Calculated properties

Cs4SnS4 in P4_2/nmc, no. 137, 119Sn Mössbauer spectrum; r2SCAN+rVV10; isomer shift against CaSnO3 or SnO2 (Sn): 1.25 mm/s; quadrupole splitting (Sn): -0.08 mm/s; field gradient Vzz (Sn): 0.96 ×10²¹ V/m²; field gradient's asymmetry (Sn): 0.00
AgCu2O4 in I4_1/a, no. 88; r2SCAN meta-GGA; plasma frequency: 2.04 eV; rms Fermi velocity: 1.99 ×10⁵ m/s; resistivity times mean free path: 26.4 ×10⁻¹⁶ Ω m²; lowest plasma frequency: 1.61 eV; highest plasma frequency: 2.23 eV; resistivity times mean free path along best axis: 22.3 ×10⁻¹⁶ Ω m²
TaNb4Mn5 in P4/mmm, no. 123; r2SCAN meta-GGA; states at the Fermi level: 0.29 per eV per atom
YPd3Ga2 in P6_3/mmc, no. 194; r2SCAN meta-GGA; volume: 17 Å³/atom